| Crystal | Symmetry | experiment | Method | E_form [eV/atom] |
|---|---|---|---|---|
| CsTl3Br6 | P2_1/c | - | r2SCAN+rVV10 | -1.0 |
| K2Mn2CrO6 | C2 | - | r2SCAN+U | -2.1 |
| BaSrAg | C2/m | - | r2SCAN | -0.2 |
| Fe2RhPt | P4/mmm | - | r2SCAN | -0.3 |
| Li2CuBrCl2 | Cmc21 | - | r2SCAN | -1.5 |
| SiO2 | I-42d | SiO2 (phase not stated): formation enthalpy -217.5 kcal/mol (298 K, rotating bomb calorimetry) | r2SCAN | -3.0 |
| C14H15ClO2S | P-1 | - | r2SCAN+rVV10 | -0.1 |
| W3Mn3B4 | Amm2 | - | r2SCAN | -0.4 |
| Sc5Ir2 | C2/c | - | r2SCAN | -0.7 |
| Y2As | Cmcm | - | r2SCAN+rVV10 | -1.1 |
| Sc2MgTiO | P4/mmm | - | r2SCAN | -1.2 |
| Pr3CCl5 | C2/c | - | r2SCAN+rVV10 | -2.2 |
| ScHf2NbCo8 | R3m | - | r2SCAN | -0.2 |
| Rb2ThPuSe4 | P2/m | - | r2SCAN+rVV10 | -1.8 |
| RbAg3Br4 | I-42m | - | r2SCAN+rVV10 | -0.8 |
| ScMnC | C2/m | - | r2SCAN | -0.3 |
| PdAgZn14 | P4/mmm | - | r2SCAN | -0.1 |
| Na3Sr2RuO6 | C2/m | - | r2SCAN | -2.0 |
| C12H16Cl4N2O6Pd | P-1 | - | r2SCAN+rVV10 | -0.5 |
| BaCuZn | P6_3/mmc | - | r2SCAN | -0.1 |
| Rb2NaCrO4 | P2_1 | - | r2SCAN+U | -2.0 |
| Fe4Te3Se | C2 | - | r2SCAN+rVV10 | -0.2 |
| La8Sb4AsTe3 | R-3m | - | r2SCAN+rVV10 | -1.7 |
| NaScVBr6 | P-31c | - | r2SCAN+U+rVV10 | -1.7 |